Calculated properties

With r²SCAN, we obtain for Sn4GeSbI in #22 a density of 5.70 g/cm³, an energy above competing phases of 108 meV/atom and a cohesive energy of 2.97 eV/atom.
Calculations on CuIn2AlO5 in #187 with r²SCAN yield a density of 6.12 g/cm³, an energy above competing phases of 40 meV/atom and a cohesive energy of 4.95 eV/atom.
Calculations on MgAl3 in R-3m with r²SCAN yield a density of 2.51 g/cm³, an energy above competing phases of 51 meV/atom, a cohesive energy of 3.08 eV/atom and a states at Fermi level of 0.39 per eV per atom.
With r²SCAN, we obtain for BaSiAt in #82 a density of 4.69 g/cm³ and an energy above competing phases of 46 meV/atom.
Calculations on HfTiO4 in #141 with r2SCAN+U yield a density of 6.61 g/cm³ and an energy above competing phases of 120 meV/atom. Measurements on HfTiO4 (Pbcn) find a density of 7.21 g/cm³.
Calculations on Cu3Ta7O19 in #176 with r2SCAN+rVV10 yield a density of 8.68 g/cm³, an energy above competing phases of 19 meV/atom and a cohesive energy of 7.02 eV/atom.
Calculations on CuTiO3 in Cm with r2SCAN+U yield a density of 5.22 g/cm³ and an energy above competing phases of 86 meV/atom.
With r2SCAN+U, we obtain for BiCrMoO6 in #33 a density of 6.91 g/cm³ and an energy above competing phases of 16 meV/atom.
With r²SCAN, we obtain for SrCa6Pd3O12 in #5 a density of 4.93 g/cm³, an energy above competing phases of 19 meV/atom and a cohesive energy of 5.04 eV/atom.
With r²SCAN, we obtain for Er10Bi2Pt2Sn7Ge3O42 in C2/m a density of 8.69 g/cm³.
Calculations on Mn5Ti3Ge2O20 in #13 with r2SCAN+U yield a density of 5.16 g/cm³ and an energy above competing phases of 28 meV/atom.
With r²SCAN, we obtain for CoWN2 in P63/mmc a density of 11.65 g/cm³, an energy above competing phases of 0 meV/atom, a cohesive energy of 5.92 eV/atom and a states at Fermi level of 0.02 per eV per atom.
Calculations on Na2AgAuO4 in #10 with r²SCAN yield a density of 6.58 g/cm³, an energy above competing phases of 17 meV/atom and a cohesive energy of 3.31 eV/atom.
With r²SCAN, we obtain for NbGaSi in #43 a density of 6.80 g/cm³, an energy above competing phases of 96 meV/atom, a cohesive energy of 5.03 eV/atom and a states at Fermi level of 0.30 per eV per atom.
With r²SCAN, we obtain for Si3Se5S in #84 a density of 2.34 g/cm³, an energy above competing phases of 27 meV/atom and a cohesive energy of 3.83 eV/atom.
With r²SCAN, we obtain for Nb2RuS6 in #8 a density of 4.49 g/cm³, an energy above competing phases of -36 meV/atom and a cohesive energy of 5.18 eV/atom.
With r2SCAN+rVV10, we obtain for ScGaN2 in #156 a density of 5.10 g/cm³ and a cohesive energy of 5.50 eV/atom.
Calculations on BF3 in #36 with r2SCAN+rVV10 yield a density of 2.33 g/cm³ and a cohesive energy of 5.21 eV/atom. Experiment gives BF3 (phase not stated) a density of 1.87 g/cm³ (143 K, solid, relative density).
With r²SCAN, we obtain for Ti7MoN8 in R3m (no spin) a density of 5.90 g/cm³, a cohesive energy of 6.53 eV/atom and a states at Fermi level of 0.353 per eV per atom.
Calculations on HfN in P63/mmc with GGA-PBEsol yield a density of 14.01 g/cm³, an energy above competing phases of 17 meV/atom and a states at Fermi level of 0.22 per eV per atom. Experimentally, HfN (cubic, Fm-3m) has a density of 13.94 g/cm³ (theoretical density).
Calculations on Ag4Bi2O5 in #25 with r²SCAN yield a density of 9.24 g/cm³, an energy above competing phases of 126 meV/atom and a cohesive energy of 3.30 eV/atom.
With GGA-PBEsol, we obtain for Ta5As4Se in #187 a density of 12.51 g/cm³, an energy above competing phases of 44 meV/atom and a states at Fermi level of 0.32 per eV per atom.
With GGA-PBEsol, we obtain for KTlSc3Te6 in #5 a density of 5.36 g/cm³, an energy above competing phases of 24 meV/atom and a states at Fermi level of 0.21 per eV per atom.
Calculations on TaW3O9F3 in R32 with r²SCAN yield a density of 6.73 g/cm³, an energy above competing phases of 70 meV/atom, a cohesive energy of 6.30 eV/atom and a states at Fermi level of 0.28 per eV per atom.